Simulation summary

We ran HSE06 hybrid DFT on a C vacancy near the interface of nitrided SiO2 on the polar faces of 4H-SiC (0.8 Å into the 4H-SiC from interface 2, the C face, (000-1), of 4H-SiC against nitrided SiO2, at a site bonded to 1 O + 3 Si) (remark: one site in one model; this method missed its lab check) and found that its isotropic Si-29 hyperfine coupling of the atom with the most spin (charge state +1) is -171.5 MHz.

We ran HSE06 hybrid DFT on an O vacancy plus H close to the interface between monoclinic-phase HfO2(001) and amorphous SiO2 (a-SiO2 side of interface 1, d = 2.0 Å) (remark: one site in one model; this method missed its lab check) and found that its isotropic Si-29 hyperfine coupling of the atom with the most spin (charge state 0) is -1265.8 MHz.

When a regular Si-Si bond with added NH near the interface of Si4O5N2 on Si(001) (0.1 Å into the amorphous Si4O5N2 from interface 2) is calculated with HSE06 hybrid DFT (remark: one site in one model; this method missed its lab check), the isotropic Si-29 hyperfine coupling of the atom with the most spin (charge state +1) is -282.2 MHz.

We ran HSE06 hybrid DFT on O_i near the SiO2/Si-strained Si0.5Ge0.5(001) interface (site in a-SiO2 at 0.3 Å from interface no. 1, coordinated by 2 Si in the 0 state and by 2 Si in the -2 state) (remark: one site in one model; its rebonding leaves an atom further out short of a bond; this method missed its lab check) and found that its isotropic Si-29 hyperfine coupling of the atom with the most spin (charge state -1) is -333.0 MHz.

When a Si vacancy near the interface of pseudomorphic Si0.5Ge0.5 on Si(001) (4.8 Å into the Si from interface 1, at a site bonded to 4 Si) is calculated with HSE06 hybrid DFT (remark: one site in one model; this method missed its lab check), the isotropic Si-29 hyperfine coupling of the atom with the most spin (charge state +1) is -343.8 MHz.

We ran HSE06 hybrid DFT on an O vacancy with added 2 F near the interface of SiO2 on Si(001) (model 3) (0.3 Å into the Si from interface 1) (remark: one site in one model; this method missed its lab check) and found that its isotropic Si-29 hyperfine coupling of the atom with the most spin (charge state +1) is -214.2 MHz.

We ran HSE06 hybrid DFT on an N vacancy near the interface of SiO2 on Si3N4 (model 2) (6.3 Å deep in the a-Si3N4 layer measured from interface 2, bonded to 3 Si) (remark: one site in one model; this method missed its lab check) and found that its isotropic Si-29 hyperfine coupling of the atom with the most spin (charge state +2) is -1107.4 MHz.

When H interstitial near the HfSiO4–Si(001) interface (depth 0.2 Å in a-HfSiO4 from interface 1, top Si(001) face/HfSiO4, binds to 1 Si in charge state +1 and to 1 Si in charge state -1) is calculated with HSE06 hybrid DFT (remark: one site in one model; its rebonding leaves an atom further out short of a bond; this method missed its lab check), the isotropic Si-29 hyperfine coupling of the atom with the most spin (charge state 0) is -381.0 MHz.

We ran HSE06 hybrid DFT on an O vacancy near the interface of monoclinic ZrO2(001) on amorphous SiO2 (6.2 Å into the amorphous SiO2 from interface 2, at a site bonded to 2 Si) (remark: one site in one model; this method missed its lab check) and found that its isotropic Si-29 hyperfine coupling of the atom with the most spin (charge state +1) is -1147.6 MHz.

When H interstitial near the Si2N2O–Si(001) interface (site in a-Si2N2O at 0.4 Å from interface no. 2, coordinated by 1 N in the +1 state and by 1 N in the -1 state) is calculated with HSE06 hybrid DFT (remark: one site in one model; the H stays a proton, with its electrons on the stack's own atoms; this method missed its lab check), the isotropic Si-29 hyperfine coupling of the atom with the most spin (charge state 0) is -261.3 MHz.

We ran HSE06 hybrid DFT on the nitrogen vacancy with an added oxygen atom near the interface of Si3N4 deposited on the polar faces of GaN (1.4 Å into amorphous Si3N4 from interface 2 (N face, (000-1), of GaN)) (remark: one site in one model; this method missed its lab check) and found that its isotropic Si-29 hyperfine coupling of the atom with the most spin (charge state 0) is -904.7 MHz.